gas-phase dissociation GeH3(OiPr) → GeH2(OiPr) + H by CCSD(T)//ωB97X-D3(BJ) (remark: not checked against measurements) -> bond dissociation energy at 0 K 3.53 eV
a single Cu adatom on Cu(100) with Sb in a quarter of its top layer by transition-state theory on RPBE with r2SCAN+rVV10's prefactor (remark: not checked against measurements; the adatom is metastable, as it's lower once it enters or rearranges the surface; the added element's arrangement is assumed) -> rate per path of hopping in the easiest direction (25 °C) 6.8e+06 s⁻¹, rate per path of hopping in the easiest direction (100 °C) 9.7e+07 s⁻¹, rate per path of hopping in the easiest direction (250 °C) 2e+09 s⁻¹, rate per path of hopping in the easiest direction (400 °C) 1.1e+10 s⁻¹
an O vacancy in amorphous In-Ga-Zn oxide (In:Ga:Zn = 1:1:4) by DD-PBE0 (remark: a learned potential made the glass; not checked against measurements) -> standard deviation over samples of the transition level (+2/0, between each charge's most stable site) 0.17 eV
alpha-Ga2O3 [R-3c], Pb on Ga's site by HSE06 (remark: a further charge may be stable; this method missed its lab check) -> highest stable charge 1 e, lowest stable charge -1 e
gaseous MoCl(PMe3)2⁻, triplet, anion of: chlorobis(trimethylphosphine)molybdenum by ωB97M-V//ωB97X-D3(BJ) (remark: the singlet is spin-contaminated, so the true gap is probably about twice this) -> electronic energy of the singlet relative to the triplet 0.23 eV
a-HfO₂ (6.7 OH/nm²), trichloro(cyclopentadienyl)hafnium adsorbed on a full inhibitor layer of (dimethylamino)trimethylsilane (bound by SiMe3(NMe2) + H* → SiC3H9* + C2H7N; 2.5 per nm²), 1.19 nm² cell by transition-state theory on optB88-vdW//r2SCAN+rVV10 (remark: not checked against measurements; one patch of a glass that a learned potential made; with estimated vibrations) -> Arrhenius activation energy of molecular desorption (250 °C) 0.82 eV, log10 of the rate constant of molecular desorption in s⁻¹ (150 °C) 8.0, log10 of the rate constant of molecular desorption in s⁻¹ (250 °C) 9.8, log10 of the rate constant of molecular desorption in s⁻¹ (350 °C) 11.1
amorphous InGaZnO4, O atom (neighbours Zn at 1.95 Å (which has 4 O), Ga at 1.96 Å (5 O), Zn at 2.05 Å (5 O), In at 2.13 Å (5 O); 2.54 Å from the defect) at interstitial H (charge -1; as H on metal; nearest metals Zn at 1.7 Å, In at 1.8 Å, Ga at 2.9 Å, Zn at 3.0 Å and In at 3.2 Å) by r2SCAN ΔSCF (remark: not checked against measurements; a learned potential made the glass; usually not the lowest form at this charge; includes a lasting rearrangement of the glass; without the cell's charged background, about 0.2 eV higher per unit of positive charge) -> core-level O 1s binding-energy shift (relative to its element's mean in the defect-free film) -0.58 eV
Ni₅Al₃ [Cmmm], vacant Ni site, site of multiplicity 2 and symmetry mmm, with the a axis shorter than b by PBEsol + dilute-defect thermodynamics (remark: the same calculation in r2SCAN missed its lab check on diffusion in compounds) -> effective (Arrhenius) formation energy at 300 °C (stoichiometric crystal) 1.42 eV, effective (Arrhenius) formation energy at 300 °C (0.2 at.% excess Al) 1.26 eV, effective (Arrhenius) formation energy at 300 °C (0.2 at.% excess Ni) 1.58 eV
gaseous Y(C5HMe4)3 (C5HMe4 has SMILES Cc1c(C)c(C)[cH-]c1C), from the crystal with space group R-3, 2 formula units per primitive cell by r2SCAN on an unrelaxed geometry taken from a crystal -> energy of the S = 1 state relative to the S = 0 state 210 kJ/mol
Ta(110) (clean surface), ordered monolayer of the thiol C2H6S (R-SH → RS* + ½ H2, R = ethyl) by optB88-vdW on rev-vdW-DF2 geometries (remark: this kind of calculation missed its lab check) -> packing density with the lowest energy per molecule (out of 3.72, 4.35 and 5.21) 3.72 molecules/nm²
C49 zirconium disilicide by RPBE + Boltzmann transport (remark: the same calculation in r2SCAN missed its lab check) -> phonon-limited resistivity at 373 K (along a) 20.6 μΩ cm, phonon-limited resistivity at 373 K (along b) 49.9 μΩ cm, phonon-limited resistivity at 373 K (along c) 17.3 μΩ cm, phonon-limited resistivity at 373 K (averaged over directions) 23.7 μΩ cm
aqueous conversion of [TaCl2(OH)4]⁻ (octahedral, singlet) to [TaOCl2(OH)2(H2O)]⁻ (octahedral, singlet), balanced by liquid water by LC-ωPBE-D3(BJ)/SMD//B3LYP-D4 with no outer waters (remark: not checked against measurements) -> standard Gibbs energy change at 25 °C 9.5 kJ/mol
Σ5 (310)[001] symmetric tilt grain boundary in L12 Al3Sc by r2SCAN + Landauer transport (remark: this method missed its lab check on pure metals' clean boundaries) -> specific resistance 1.79 fΩ m², mean electron reflection probability 50.9 %, Landauer conductance per area 0.2841 ×10¹⁵ S/m²
Hf₀.₅Zr₀.₅O₂ (polar orthorhombic Pca2₁) doped with Y on 6.25% of the cation sublattice and charge-balanced by vacancies on 1.56% of O sites, (001) film at +2% biaxial strain, one quasi-random Hf15Zr15Y2O63 cell, single domain, axis 1 the long one and 3 along the polarization as counted from fluorite by r2SCAN+rVV10 (remark: not checked against measurements) -> elastic constant C11 260 GPa, elastic constant C22 358 GPa, elastic constant C33 346 GPa, elastic constant C23 108 GPa, elastic constant C13 77 GPa, elastic constant C12 82 GPa
amorphous Si₃N₄ film surface with NH₂ and NH site densities of 4.3 and 4.3 nm⁻², respectively, MoO2Cl2 adsorbed on a full inhibitor layer of butylamine (bound by BuNH2 → C4H11N*; 1.7 per nm²), less one molecule per cell,, 1.16 nm² cell by HSE06-D3(BJ)//r2SCAN+rVV10 (remark: not checked against measurements; one patch of a glass that a learned potential made; the slab has a lower form) -> molecular adsorption energy (negative if bound) -1.87 eV
MoSi₂ (moly disilicide) [I4/mmm], Ir atom occupying a Mo lattice site by RPBE + defect scattering theory (remark: not checked against measurements; only the initial slope, as a whole at.% may add far less; may not be converged with the cell's size) -> residual resistivity in the dilute limit (averaged over directions) 143 μΩ cm per at.%